First-principles data

InGa2N3 (space group Cmc2_1, no. 36)
functional: r²SCAN+rVV10
lattice thermal conductivity along a at 300 K by the Boltzmann equation in r2SCAN: 64.16 W/(m K)
lattice thermal conductivity along b at 300 K by the Boltzmann equation in r2SCAN: 68.65 W/(m K)
lattice thermal conductivity along c at 300 K by the Boltzmann equation in r2SCAN: 70.80 W/(m K)
free path beyond which half of the heat is carried at 300 K by the Boltzmann equation in r2SCAN: 419.5 nm
mean lattice thermal conductivity with one isotope of each element at 300 K by the Boltzmann equation in r2SCAN: 71.85 W/(m K)
share of the heat-carrying phonons' scattering that is by four-phonon collisions at 300 K by the Boltzmann equation in r2SCAN: 3.5 %

ScZr2 (space group Immm)
functional: r2SCAN
bulk modulus: 74 GPa

MnFe(100) slab (space group Pm-3m, no. 221)
functional: r2SCAN
surface energy: 1.97 J/m2

HgSi18C18 (space group P-3m1, no. 164)
functional: r2SCAN
formation energy: -0.23 eV/atom